When Cr on Sn's site in rutile SnO2 (P42/mnm) (charge 0, spin 1, about D2h symmetry, nucleus: Sn with 6 O at 2.05 to 2.08 Å, 3.16 Å from the atom with the most spin, mean of 2 alike) is calculated with HSE06 (remark: the isotropic part lacks core polarization), the a_iso(¹¹⁹Sn) is -174 MHz and the ¹¹⁹Sn dipolar hyperfine coupling T (A∥ = a_iso + 2T) is -4.19 MHz.